amorphous InGaZnO4 of low density (4.75 g/cm³), In atom (with a share of the trapped electrons; neighbours O at 2.21, 2.31 and 2.37 Å; nearest metal In at 3.52 Å; 2.91 Å from the defect) at interstitial H (charge -1; as a hydroxyl; nearest metals Ga at 2.4 Å, Zn at 2.7 Å, In at 2.7 Å, In at 2.9 Å and Ga at 2.9 Å)
functional: r²SCAN ΔSCF
remark: not checked against measurements; a learned potential made the glass; it may ionize in a larger cell; metals trap two of the electrons, and in HSE06 such forms are almost never as stable as charge +1; without the cell's charged background, about 0.2 eV higher per unit of positive charge
core-level In 3d binding-energy shift (relative to its element's mean in the defect-free film): -1.17 eV